DFT results

DFT-PBE predicts that Rb2K2SeS4 (Cmm2) has a mean distance from K to its 7 nearest neighbours of 3.379 Å.